Calculated properties

rev-vdW-DF2//r²SCAN+rVV10 run on (101)-oriented alpha-cristobalite SiO2 with a silanol number of 4.9 OH/nm2 (all single silanols), reaction O-SiHCl(OH)* + H2O → O-SiH(OH)2* + HCl (co-reactant's ligand exchange; following O-H* + SiHCl3 → O-SiHCl2* + HCl and then O-SiHCl2* + H2O → O-SiHCl(OH)* + HCl; the grafted Si is bonded to one O of the surface), cell area 1.63 nm² (remark: not checked against measurements) finished: reactant adsorption energy (negative if bound) = -0.72 eV, net energy change from isolated reactants to isolated products = 0.06 eV, ΔE_rxn (separated reactants → separated products, best site found) = -0.18 eV, energy change on going from infinitely separated reactants to surface-bound products, before any desorb = -0.37 eV, energy of desorption of the volatile reaction product = 0.43 eV
HSE06-D3(BJ)//r²SCAN+rVV10 run on hydrogen-terminated germanium (111) with one Ge-H bond per top-layer atom, etch step (*Ge)SiH2F + HF(g) → *GeH + SiH2F2(g) (HF breaking the last Si-Ge back bond), cell area 1.25 nm² (remark: not checked against measurements) finished: reactant adsorption energy (negative if bound) = -0.28 eV, net energy change from isolated reactants to isolated products = -0.92 eV, final-state energy relative to the separated reactants (products still adsorbed) = -1.08 eV, E_des of the gaseous product = 0.16 eV
HSE06-D3(BJ)//r²SCAN+rVV10 run on Si(100)-(2×1), with one H on each dimer atom, etch step H2O2(g) → H2O (near the surface, with no covalent bond to it) + O (on the site's neighbour Si and a further Si), with the surface's Si-Si parted (the first reaction of H2O2 near the Si-Si back bond of (*Si)2(*SiH)SiH; biaxially strained by +2%), 1.23 nm² cell (remark: not checked against measurements) finished: reactant adsorption energy (negative if bound) = -0.27 eV, ΔE (separated reactants → product) = -4.97 eV
HSE06-D3(BJ)//r²SCAN+rVV10 with a CCSD(T) cluster correction run on a-Si3N4 (NH2 areal density = 4.3 nm⁻², NH areal density = 4.3 nm⁻²), etch step (*N)Si(OH)3 + H2O(g) → *NH + Si(OH)4(g) (H2O breaking the last Si-N back bond; once the site has reacted with 2 H2O), four-coordinate Si site, Si-O = 1.62/1.64/1.64 Å and Si-N = 1.75 Å in the initial state, 1.75 Å bond dissociates, 1.16 nm² periodic cell (remark: not checked against measurements; one patch of a glass that a learned potential made; one site of one small amorphous model; the surface is metastable, as it has a lower form) finished: reactant adsorption energy (negative if bound) = -0.56 eV
HSE06-D3(BJ)//r²SCAN+rVV10 run on clean α-Al2O3(0001) surface, ligand transfer O* + TiF4 → O-TiF3* + F*, which hands F to a top Al atom (originally bonded to 3 O), 1.37 nm² supercell (remark: not checked against measurements) finished: adsorption energy before reaction (negative if bound) = -4.37 eV, ΔE_rxn (separated reactants → product) = -4.42 eV